DFT results

## monoclinic Cu2GeS3 (space group Cc)
r2SCAN shifted to the HSE06 gap results
refractive index at 589 nm (nearly perpendicular to the bc plane): 3.25
refractive index at 589 nm (at 8° from c): 3.63
refractive index at 589 nm (along b): 3.57

## ZrP2Se7 (space group Fddd)
r2SCAN+SOC results
valence spin splitting: 0.00 meV
valence spin splitting coefficient α: 0.00 eV Å
conduction spin splitting: 0.00 meV
conduction spin splitting coefficient α: 0.00 eV Å